Computed values

compound  symmetry  system  method  cell volume per atom [Å3/atom]
Al$_6$N$_3$P$_2$As  Pmm2  under 8 GPa  SevenNet-l3i5 (machine-learned potential)  11.9